Simulation summary

formula & space group & system & method & remark & harmonic mean of the directional hole effective masses [m_0] \\
\hline
orthorhombic calcium titanate & Imma & lattice parameters set to SrTiO3 values & r2SCAN meta-GGA & doubtful & 1.910 \\
monoclinic Li7TaAs4 & C2/c & - & DFT (PBEsol) & doubtful & 0.943 \\